First-principles data

Crystal  Symmetry  Case  Method  Remark  Result
La4N2S3  C2/c  -  rev-vdW-DF2  doubtful: it includes the strain energy of another functional's geometry  heat of formation -2.10 eV/atom
Pd5Ru  P-62m  [11-20] axis strained uniaxially by -1.5%  MACE-MPA-0 (machine-learned potential)  -  lowest q = 0 optical phonon frequency ν_opt (minus sign if imaginary) 72.81 1/cm